Simulation summary

DFT-r2SCAN predicts that the Ga2Mo2Ti (100) surface (space group P4/mbm) (16.7 Å slab) has a near-Fermi-level density of states (DOS, window half-width ≈ 0.2 eV) of 0.608 states/eV per atom.
DFT-r2SCAN gives a (001)-oriented film of Ir2Mo (t_film ≈ 11 Å, surface ∥ parent {0001}_hex, Co replacing the outermost Ir) a near-Fermi-level density of states (DOS, window half-width ≈ 0.2 eV) of 0.803 states/eV per atom, a spin polarization around the Fermi energy of -6.04 % and a maximum local spin moment of 1.808 μB.